Simulation summary

HfZrO₄ (hafnium zirconium oxide) (space group No. 7), substitutional N on the O site, polar orthorhombic phase, Hf and Zr in alternate (001) planes, charge 0, spin 1/2, on the O site with 2 Hf and 1 Zr at a mean 2.11 Å, about C1 symmetry, nucleus: Zr with 6 O at 2.04 to 2.29 Å and 1 N at 2.20 Å, 2.2 Å from the atom with the most spin by DD-PBE0 on HSE06 geometries (remark: this charge is never the stable one; the isotropic part is numerically unsure by about 3 MHz; the isotropic part lacks core polarization) → a_iso(⁹¹Zr) 9.96 MHz